First-principles data

dissociative electron attachment to gas-phase MoS2 yielding MoS⁻ + S by B2GP-PLYP-D3(BJ)//ωB97X-D3(BJ) (remark: not checked against measurements; spin-contaminated) => thermochemical onset at 0 K 3.48 eV
reaction C2H(g) + e⁻ → CH⁺(g) + C(g) + 2e⁻, parent molecule: ethynyl radical by B2GP-PLYP-D3(BJ)//ωB97X-D3(BJ) (remark: not checked against measurements) => thermochemical onset at 0 K 18.27 eV
gas-phase dissociative ionization e⁻ + Zr(OEt)3 → Zr(OEt)2 + OEt⁺ (rearranged) + 2 e⁻ by PBE0-D3(BJ)//ωB97X-D3(BJ) (remark: not checked against measurements; a ground state's spin is unsure) => thermochemical onset at 0 K 11.43 eV
the gas-phase ion-pair formation e⁻ + PH2Me → PH2⁻ + CH3⁺ + e⁻ by ωB97M-V//ωB97X-D3(BJ) (remark: not checked against measurements) => thermochemical onset at 0 K 11.57 eV
gas-phase dissociative ionization e⁻ + Si(NH2)(OMe) → Si(OMe)⁺ + NH2 + 2 e⁻ by r²SCAN-D4//ωB97X-D3(BJ) (remark: not checked against measurements) => thermochemical onset at 0 K 10.63 eV
gas-phase dissociative electron attachment e⁻ + BHMe → BH + CH3⁻ by B2GP-PLYP-D3(BJ)//ωB97X-D3(BJ) (remark: not checked against measurements) => thermochemical onset at 0 K 3.69 eV
gas-phase ion-pair formation e⁻ + Ni(acac)2 → Ni(acac)⁺ + acac⁻ + e⁻, acac: acetylacetonato by PBE0-D3(BJ)//ωB97X-D3(BJ) (remark: not checked against measurements; a ground state's spin is unsure) => thermochemical onset at 0 K 8.19 eV
ionizing electron–SnCl(NH2)3 collision in the gas phase that yields the SnCl(NH2)2 cation, a neutral NH2 fragment and 2 free electrons by PBE0-D3(BJ)//ωB97X-D3(BJ) (remark: not checked against measurements) => thermochemical onset at 0 K 10.26 eV
gas-phase dissociative electron attachment e⁻ + AlMe2(SMe) → AlMe(SMe)⁻ + CH3 by B2GP-PLYP-D3(BJ)//ωB97X-D3(BJ) (remark: not checked against measurements) => thermochemical onset at 0 K 2.08 eV
gas-phase ion-pair formation e⁻ + ZnMe(OMe) → Zn(OMe)⁻ + CH3⁺ + e⁻ by ωB97M-V//ωB97X-D3(BJ) (remark: not checked against measurements) => thermochemical onset at 0 K 11.30 eV
the gas-phase dissociative ionization e⁻ + GaMe(NHtBu) → GaMe⁺ + NHtBu + 2 e⁻ by PBE0-D3(BJ)//ωB97X-D3(BJ) (remark: not checked against measurements) => thermochemical onset at 0 K 9.58 eV
dissociative electron attachment to gas-phase SiH3 yielding SiH2⁻ + H by r²SCAN-D4//ωB97X-D3(BJ) (remark: not checked against measurements) => thermochemical onset at 0 K 1.84 eV
the gas-phase dissociative ionization e⁻ + SnH3(NCO) → SnH3⁺ + NCO + 2 e⁻ by r²SCAN-D4//ωB97X-D3(BJ) (remark: not checked against measurements) => thermochemical onset at 0 K 11.47 eV
reaction IrCl2(OH)(g) + e⁻ → IrCl2(g) + OH⁺(g) + 2e⁻ by r²SCAN-D4//ωB97X-D3(BJ) (remark: not checked against measurements; a ground state's spin is unsure) => thermochemical onset at 0 K 15.68 eV
the gas-phase dissociative electron attachment e⁻ + IrCl3 → IrCl2⁻ + Cl by PBE0-D3(BJ)//ωB97X-D3(BJ) (remark: not checked against measurements) => thermochemical onset at 0 K -0.37 eV
gas-phase ion-pair formation e⁻ + Mo(CO)2(PMe3) → Mo(CO)2⁻ + PMe3⁺ + e⁻ by PBE0-D3(BJ)//ωB97X-D3(BJ) (remark: not checked against measurements) => thermochemical onset at 0 K 8.82 eV
gas-phase electron-impact dissociative ionization C2H3Cl + e⁻ → Cl⁺ + C2H3 + 2e⁻, parent molecule: chloroethylene by CCSD(T)//ωB97X-D3(BJ) => thermochemical onset at 0 K 16.89 eV
gas-phase dissociative electron attachment e⁻ + GeMe3Br → GeMe2Br + CH3⁻ by r²SCAN-D4//ωB97X-D3(BJ) (remark: not checked against measurements) => thermochemical onset at 0 K 3.23 eV
gas-phase dissociative ionization e⁻ + HfBr(NMe2) → Hf(NMe2)⁺ + Br + 2 e⁻ by B2GP-PLYP-D3(BJ)//ωB97X-D3(BJ) (remark: not checked against measurements; the spin-orbit correction may lower a closed shell slightly too much) => thermochemical onset at 0 K 10.44 eV
gas-phase ion-pair formation e⁻ + ScCp3 → ScCp2⁺ + Cp⁻ + e⁻ by B2GP-PLYP-D3(BJ)//ωB97X-D3(BJ) (remark: not checked against measurements) => thermochemical onset at 0 K 6.49 eV
gas-phase electron-impact dissociative ionization CCl2BrI + e⁻ → I⁺ + CCl2Br + 2e⁻ by ωB97M-V//ωB97X-D3(BJ) => thermochemical onset at 0 K 11.90 eV
the gas-phase dissociative electron attachment e⁻ + GeH3(NH2) → GeH3⁻ + NH2 by PBE0-D3(BJ)//ωB97X-D3(BJ) (remark: not checked against measurements) => thermochemical onset at 0 K 1.86 eV
gas-phase electron-impact dissociative ionization Ta(O)H2 + e⁻ → O⁺ + TaH2 + 2e⁻ by B2GP-PLYP-D3(BJ)//ωB97X-D3(BJ) (remark: not checked against measurements; a ground state's spin is unsure) => thermochemical onset at 0 K 22.37 eV
reaction RuF2(CO)(g) + e⁻ → RuF(CO)⁺(g) + F(g) + 2e⁻ by CCSD(T)//ωB97X-D3(BJ) (remark: not checked against measurements; a ground state's spin is unsure) => thermochemical onset at 0 K 13.05 eV